First-principles data

formula	space group	theory	result
Ag₅Mg₄Y	#123	r²SCAN	second-order elastic constant C11 84.7 GPa; second-order elastic constant C12 60.0 GPa; second-order elastic constant C13 58.3 GPa; second-order elastic constant C33 97.9 GPa; second-order elastic constant C44 45.3 GPa; second-order elastic constant C66 50.7 GPa
orthorhombic CaGe₂O₅	-	r²SCAN	average Bader charge of Ca 1.62 e; average Bader charge of Ge 2.52 e; average Bader charge of O -1.33 e